Compound; Case; Theory; Remark; Result
m-hafnium(IV) oxide; Zr(Hf), most stable configuration of each charge state; DD-r2SCAN; not checked against measurements; "transition level above valence band (0/-1) 6.12 eV; pressure coefficient of the transition level's height above the valence band (0/-1) 27 meV/GPa; pressure coefficient of the transition level's depth below the conduction band (0/-1) -19 meV/GPa"
amorphous In-Zn oxide (In:Zn = 1:2); O atom (of those within 4 Å) whose 1s level changes most at an O vacancy holding one H (charge +1); LAK ΔSCF on r2SCAN geometries; "not checked against measurements; a learned potential made the glass; some sites include a lasting rearrangement of the glass"; scatter (1σ) of the core-level O 1s binding-energy shift (over 6 sites) 0.23 eV